First-principles data

We ran GLLB-SC on SnZrO3 [Amm2] (+1% biaxial strain in the (010) plane, other dimensions held) and found that its CBM effective mass is 0.42 mₑ.